Calculated properties

We ran DFT (PBEsol) on HfTa2Nb2N5 in R-3m and found that its E<sub>form</sub> is -1.32 eV/atom.